DFT results

AlScY₂N₄ (space group I4̄), germanium replacing aluminum (Ge_Al), 1 in 4 | r2SCAN (remark: doubtful: the moment doesn't fit the electron count, so bands are partly filled on this k-mesh) | calculated widest gap near the Fermi level: 2.341 eV | calculated gap between filled and empty levels: 0.000 eV
AuNb(1 1 0) surface (space group P4/mmm), 10.0 Å film | r2SCAN | mean distance to the nearest neighbour: 2.818 Å | distance between the film's outermost nuclei: 8.043 Å | shortest distance between two atoms: 2.757 Å
VCrTlI₆(112̄0) surface (space group P312), 3.5 Å film | HSE06 (remark: doubtful: it includes the strain energy of another functional's geometry) | surface energy: 0.11 J/m2
NiAs-type AlP (space group P63/mmc), Co substituting for Al, 1 in 18 | PBEsol+DMFT | largest lasting moment of a d shell in the paramagnet: 0.094 μB | largest instantaneous moment of a d shell: 1.341 μB